First-principles data

Q: What does r²SCAN give for Li$_{2}$Ti$_{3}$O$_{6}$ in I4$_{1}$/amd?
A: The G is 120 GPa and the Young's modulus is 293 GPa.

Q: What does PBEsol give for TiV2C3 in P21/m?
A: The G is 219 GPa and the Young's modulus is 532 GPa.